monoclinic Sc4CoSb (C2/c, #15)
functional: SCAN+rVV10
calculated band gap: 0.00 eV

MgPrGa (P-62m)
functional: HSE12
calculated band gap: 0.00 eV

Nb2WMo2S10 (Cm)
functional: HSEsol
calculated band gap: 0.00 eV

3R-WS2 (R3m)
functional: r2SCAN+D3(BJ)
calculated band gap: 1.15 eV
experimental value: optical gap = 2.07 eV (3R)

Ga4NP2As (P3m1), (11-20) surface, 7.4 Å film
functional: hybrid DFT (HSE06)
calculated band gap: 1.89 eV

(10-10)-oriented hexagonal Cu7Zn2 surface (P-62m, #189), thickness t = 6.0 Å
functional: hybrid DFT (HSE06)
calculated band gap: 0.00 eV

monoclinic Pb2Sn2STe3 (C2/m, #12)
functional: hybrid DFT (HSE06)
calculated band gap: 0.46 eV

(10-11)-oriented Nb7Fe6 mu phase surface, thickness t = 8.4 Å
functional: DFT (r2SCAN)
calculated band gap: 0.00 eV

(010)-oriented rhombohedral La5NS4 surface (R-3m, #166), thickness t = 7.9 Å
functional: DFT (r2SCAN)
calculated band gap: 0.00 eV

Pt3Zn2, (0001) film, about 11 Å thick ({111} on the underlying cubic axes)
functional: hybrid DFT (HSE06)
calculated band gap: 0.00 eV

hexagonal CrRh3 (P63/mmc, #194)
functional: DFT (r2SCAN)
calculated band gap: 0.00 eV

(010)-oriented orthorhombic Cu5Zn6 surface (Immm, #71), thickness t = 9.4 Å
functional: hybrid DFT (HSE06)
calculated band gap: 0.00 eV

(100)-oriented orthorhombic SrMgAg surface (Pnma, #62), thickness t = 7.7 Å
functional: vdW-DF-cx
calculated band gap: 0.00 eV

RuPt (R-3m), (11-20) surface, 5.4 Å film
functional: DFT (LDA)
calculated band gap: 0.00 eV

ScAgSnS3 (Cmcm), (010) surface, 20.5 Å film
functional: HISS
calculated band gap: 1.63 eV

monoclinic ScIn3S6 (P21/m, #11)
functional: HISS
calculated band gap: 2.60 eV

Sc3In2Se6, (010) surface slab, slab thickness of about 12 Å, surface indexed in the ordered cell
functional: hybrid DFT (HSE06)
calculated band gap: 0.00 eV

(11-20)-oriented rhombohedral CdHgSeTe surface (R3m, #160), thickness t = 4.5 Å
functional: hybrid DFT (HSE06)
calculated band gap: 2.24 eV

(100)-oriented tetragonal MgCd2Hg2S5 surface (I-4m2, #119), thickness t = 8.3 Å
functional: hybrid DFT (HSE06)
calculated band gap: 2.26 eV

rhombohedral TaRh3 (R-3m, #166)
functional: HISS
calculated band gap: 0.00 eV

orthorhombic TaWAs2 (Amm2, #38)
functional: DFT-PBEsol
calculated band gap: 0.00 eV

(110)-oriented tetragonal RhNbO4 surface (I41md, #109), thickness t = 11.9 Å
functional: mBEEF
calculated band gap: 1.08 eV

(100)-oriented tetragonal SrFeCoSi2 surface (I-4m2, #119), thickness t = 5.9 Å
functional: DFT (r2SCAN)
calculated band gap: 0.00 eV

trigonal sulphur (S) (P3221, #154)
functional: GW (G₀W₀@HSE06)
calculated band gap: 3.80 eV
experimental value: S (orthorhombic, Fddd): band gap = 2.6 eV